DFT results

ScCo2In (P4/mmm), neutral Co vacancy, 32-atom cell, from the pure elements | DFT-PBEsol | defect formation enthalpy ΔHf 0.6 eV